DFT results

1. monoclinic HfO2(001) after fluorination, with 7.6 F atoms/nm² in bridge sites, surface Hf atom (bonded to 4 O and 2 F, and to F of the adsorbate; 1.1 Å below the adsorbate-free surface's top heavy atom) beside reacted hexafluoroacetylacetone (enol) (split into C5HF6O2 (on Hf) and H (on O)), coverage 0.95 per nm²: r2SCAN ΔSCF on r2SCAN+rVV10 geometries (remark: its lab check passed, but had no case like this; one of several forms of this termination; the surface is metastable, as it has a lower form; other products may be lower; less sure for a transition metal in a compound) core-level Hf 4f7/2 binding-energy shift (relative to the substrate's own line) 0.17 eV, initial-state part of the Hf 4f7/2 shift (relative to the substrate's own line) -0.14 eV, final-state (screening) part of the Hf 4f7/2 shift (relative to the substrate's own line) 0.31 eV